Computed values

compound	symmetry	case	functional	remark	result
BaRu2O6	No. 162	-	DFT-r2SCAN	-	lattice constant a 5.294 Å; lattice constant c 5.480 Å
HfTa2MoC3	No. 160	Ta-site Nb (site 1 of 2), site fraction 1/8	DFT-PBEsol	-	substitution energy 0.2 eV
CsRbCa2As2	No. 99	-	DFT-r2SCAN	-	onset of strong absorption (10 per μm) 2.529 eV; reflectance at 589 nm 24.31 %; refractive index at 589 nm 2.945; extinction coefficient at 589 nm 0.035; refractive index at 193 nm 1.087; extinction coefficient at 193 nm 1.008
SrScCuTe3	No. 11	(010) facet, 10.5 Å thick	r2SCAN+rVV10	-	electron affinity 4.0 eV
Sr7CaSb2As2	Imma	far pair	PET-OMAD-S (machine-learned potential)	-	interaction energy of the pair (negative for attraction) -0.016 eV
KAg2PSe4	No. 121	-	MS0	-	mean electron mass 0.18 m_e
Ta4CN3	No. 187	N-site O (site 1 of 2), site fraction 1/12	MS-B86bl	-	substitution energy -1.4 eV
Sn2Se3	R-3c	(10-11) surface, 5.8 Å film	DFT-HSE06	doubtful: this k-mesh is coarse for a metal	ionization energy 5.5 eV
Ca3Ni2Sn4	No. 12	-	r2SCAN+rVV10	-	density of states within about 0.4 eV of the Fermi level 0.503 states/eV per atom
Sc4Al3N7	No. 8	N-site C (site 4 of 7), site fraction 1/21	DFT-HSE06	-	substitution energy 4.7 eV
La2FePdO6	No. 148	(11-20) facet, 8.5 Å thick	DFT-r2SCAN	not the ground state	mean distance to the nearest neighbour 2.005 Å; distance between the film's outermost nuclei 7.813 Å; shortest distance between two atoms 1.766 Å
Ir2PdSi2	No. 127	-	DFT-HSE06	-	density of states within about 0.4 eV of the Fermi level 0.258 states/eV per atom